First-principles data

yttrium ruthenium aluminum carbide (YRu2AlC) in Cmcm, #63 by r2SCAN meta-GGA => n(C 2p) per atom summed over filled states 3.0, normalized first moment of the occupied C 2p projected density of states about EF -4.34 eV
La2RhGa8 intermetallic in P4/mmm, #123 by r2SCAN meta-GGA => n(La 5d) per atom summed over filled states 2.6, normalized first moment of the occupied La 5d projected density of states about EF -2.60 eV, n(La 4f) per atom summed over filled states 0.2, normalized first moment of the occupied La 4f projected density of states about EF -1.47 eV, n(Rh 4d) per atom summed over filled states 8.3, normalized first moment of the occupied Rh 4d projected density of states about EF -2.90 eV
BaSr4Mg5 in P4/mmm by r2SCAN meta-GGA => n(Ba 5p) per atom summed over filled states 6.0, normalized first moment of the occupied Ba 5p projected density of states about EF -14.21 eV
MnAsS in P21/c, #14 by r2SCAN meta-GGA => n(Mn 3d) per atom summed over filled states 5.4, normalized first moment of the occupied Mn 3d projected density of states about EF -3.79 eV, n(As 4s) per atom summed over filled states 1.8, normalized first moment of the occupied As 4s projected density of states about EF -11.08 eV, n(As 4p) per atom summed over filled states 3.5, normalized first moment of the occupied As 4p projected density of states about EF -3.66 eV
calcium cerium vanadium oxide (Ca3CeV4O12) in Pm, #6 by r2SCAN+U => n(Ce 5d) per atom summed over filled states 1.2, normalized first moment of the occupied Ce 5d projected density of states about EF -5.14 eV, n(Ce 4f) per atom summed over filled states 1.1, normalized first moment of the occupied Ce 4f projected density of states about EF -0.74 eV, n(V 3d) per atom summed over filled states 3.0, normalized first moment of the occupied V 3d projected density of states about EF -4.07 eV
Cs2SnI6 in Fm-3m by r2SCAN+rVV10 => n(Cs 5p) per atom summed over filled states 6.0, normalized first moment of the occupied Cs 5p projected density of states about the VBM -7.42 eV, n(Sn 5s) per atom summed over filled states 1.3, normalized first moment of the occupied Sn 5s projected density of states about the VBM -7.45 eV, n(Sn 5p) per atom summed over filled states 2.1, n(I 5p) per atom summed over filled states 5.4
barium nickel silicide (BaNiSi3) in I4mm, #107 by r2SCAN meta-GGA => n(Ba 5p) per atom summed over filled states 5.9, normalized first moment of the occupied Ba 5p projected density of states about EF -12.96 eV, n(Ni 3d) per atom summed over filled states 8.9, normalized first moment of the occupied Ni 3d projected density of states about EF -2.09 eV, n(Si 3p) per atom summed over filled states 3.0, normalized first moment of the occupied Si 3p projected density of states about EF -3.45 eV
Sr2Ir3InSn4 intermetallic in P-4m2, #115 by r2SCAN meta-GGA => n(Sn 5s) per atom summed over filled states 1.4, normalized first moment of the occupied Sn 5s projected density of states about EF -7.88 eV, n(Sn 5p) per atom summed over filled states 2.9, normalized first moment of the occupied Sn 5p projected density of states about EF -3.28 eV